Calculations on post-perovskite CaRhO₃ with r²SCANh yield a magnetic moment of 0.00 μB/atom.
Calculations on hexagonal YCo₃Ni₂ (space group P6/mmm) with r2SCAN yield a density of 7.78 g/cm³, an energy above competing phases of 47 meV/atom, a cohesive energy of 4.75 eV/atom and a states at Fermi level of 0.91 per eV per atom.